formula & space group & method & density of electronic states g(E) within roughly 0.2 eV on either side of the Fermi level [states/eV per atom] \\
\hline
tetragonal intermetallic ZnMg₂ & I4/mcm, no. 140 & vdW-DF-cx & 0.391 \\